Computed values

Formula; Symmetry; Case; Functional; Remark; Result
monoclinic Mg2CdZnS3Te; Pm, #6; -; PET-MAD-S 1.6 (machine-learned potential); -; "shear modulus (Hill average) 18.93 GPa; Young's modulus (Hill average) 50.91 GPa; highest zone-centre vibration of the computed cell 336.9 cm⁻¹; energy of mixing from Cd3ZnS3Te and Mg3ZnS3Te in the Pm structure 10.26 meV/atom; Poisson's ratio (Hill average) 0.345; longitudinal speed of sound in a polycrystal 4.609 km/s"
monoclinic beryllium zinc selenide Be2ZnSe3; Cc, #9; -; BEEF-vdW; -; calculated smallest direct gap 3.085 eV
TiPtAl5; P4/mmm; -; r2SCAN; -; density of states within about 0.4 eV of the Fermi level 0.441 states/eV per atom
tetragonal chromium tantalum carbide CrTaC2(110); P4/mmm, #123; 8.6 Å thin film; HSE06; -; "density of states within about 0.2 eV of the Fermi level 0.190 states/eV per atom; spin polarisation near the Fermi level 44.29 %; largest spin moment on one atom 2.522 μB"
trigonal Ag-Cu compound Ag2Cu; P-3m1, #164; Li_{Ag} center (site 1 of 3), 1 in every 24 substituted; HSE06; -; density of states within about 0.4 eV of the Fermi level 0.232 states/eV per atom
trigonal strontium silicide Sr3Si5; P31m, #157; V_{Si} (q = 0) center (3-fold site), 48-atom host supercell; r2SCAN; -; "mean outward shift of the defect site's first shell of neighbours 0.063 Å; largest shift of a host atom 0.123 Å"
triclinic Ir-Pt-Cu-Ni compound Ir4Pt4Cu5Ni; P1, #1; -; PBEsol; -; volume 13.3 Å³ per atom
Tl2HgSe2; P21/c; neutral Se-on-Hg antisite, 30-atom cell, from the pure elements; r2SCAN+D4+SOC; doubtful: it includes the strain energy of another functional's geometry; formation energy 1.52 eV
HfNb3CN2; Imm2; -; r2SCAN; -; calculated band gap 0.00 eV
orthorhombic barium palladium phosphide BaPd2P2; Cmme, #67; Pt_{Pd} center (4-fold site), 1 in every 12 substituted; vdW-DF; -; density of states within about 0.4 eV of the Fermi level 0.507 states/eV per atom
rhombohedral manganese tin indium sulfide MnSnIn4S8; R3m, #160; -; r2SCAN; not the ground state; "density of states within about 0.4 eV of the Fermi level 0.127 states/eV per atom; spin polarisation near the Fermi level 20.40 %; largest spin moment on one atom 4.279 μB"
trigonal calcium magnesium oxide Ca2MgO3; P-3m1, #164; -; r2SCAN; -; volume 12.2 Å³ per atom
monoclinic Ca-Ni-Sn compound Ca3Ni2Sn4; C2/m, #12; -; r2SCAN; -; "lattice constant a 11.20 Å; lattice constant b 4.573 Å; lattice constant c 8.668 Å"
rhombohedral Ca-La-Ni compound Ca3LaNi8; R3m, #160; -; r2SCAN; -; "lattice constant a 5.063 Å; lattice constant c 24.82 Å"
rhombohedral scandium vanadium oxide Sc3VO6; R3, #146; -; r2SCAN; -; "density 4.131 g/cm³; mean distance to the nearest neighbour 2.040 Å; lattice constant a 5.273 Å; lattice constant c 14.12 Å; mean distance from V to its 6 nearest neighbours 2.037 Å; mean distance from Sc to its 6 nearest neighbours 2.131 Å"
rhombohedral titanium nitride Ti4N3(11-20); R-3m, #166; 5.9 Å thin film; optPBE-vdW; -; density of states within about 0.2 eV of the Fermi level 0.750 states/eV per atom
tetragonal Ni5AsTe2; I4/mmm, #139; isolated sheet, 1-layer; r2SCAN+D3(BJ); -; work function 4.22 eV
orthorhombic W-Pt compound WPt; Amm2, #38; Co_{Pt} center (next to 4 Pt and 8 W), 1 in every 18 substituted; PBEsol; -; density of states within about 0.4 eV of the Fermi level 0.627 states/eV per atom
monoclinic indium aluminum nitride InAl3N4; Pm, #6; V_{N} (q = 0) center (site 6 of 8), 32-atom host supercell; r2SCAN; -; "mean outward shift of the defect site's first shell of neighbours -0.028 Å; largest shift of a host atom 0.290 Å"
orthorhombic Ti3B3N; Cmcm, #63; -; HISS; -; density of states within about 0.4 eV of the Fermi level 0.216 states/eV per atom
VMn2As; Fm-3m; -; HSE06; doubtful: it includes the strain energy of another functional's geometry; formation energy 0.41 eV per atom
orthorhombic La-Fe-Al compound LaFeAl4(001); Pmma, #51; 20.7 Å thin film; LDA; -; density of states within about 0.2 eV of the Fermi level 0.665 states/eV per atom
monoclinic hafnium niobium carbide HfNb5C4(100); C2/m, #12; 13.2 Å thin film; HSEsol; -; density of states within about 0.2 eV of the Fermi level 0.400 states/eV per atom
Ti2Ta2Zn; Fmmm; -; r2SCAN+SOC; -; density of states within about 0.2 eV of the Fermi level 1.200 states/eV per atom
Fr2CuF6; Fm-3m; -; rVV10+U; doubtful: the cells may differ in a second way, such as a distortion that only some of them made, so their differences needn't come from the stated change; density of states within about 0.4 eV of the Fermi level 0.854 states/eV per atom
Ti2Ni; I4/mcm; (100) surface, 11.9 Å film; PBEsol; -; surface energy 2.27 J/m²
MgLaRhSi2; I-4m2; (100) surface, 6.2 Å film; r2SCAN+SOC; -; work function 3.71 eV
hexagonal Be-Hf compound Be2Hf(11-20); P6/mmm, #191; 7.5 Å thin film; r2SCAN; -; work function 4.37 eV
BaPtAl6; P4/mmm; neutral Pt vacancy, 32-atom cell, from the pure elements; r2SCAN; -; formation energy 4.52 eV
monoclinic SnSi3Se8; C2, #5; -; HSE06; -; formation energy -0.47 eV per atom
monoclinic Y4N2Te3; C2/m, #12; -; r2SCAN; -; mean electron effective mass 0.56 electron masses
tetragonal Hf-Ru-Pd compound Hf3Ru2Pd(110); P4/mmm, #123; 9.0 Å thin film; r2SCAN+SOC; doubtful: it includes the strain energy of another functional's geometry; surface energy 2.02 J/m²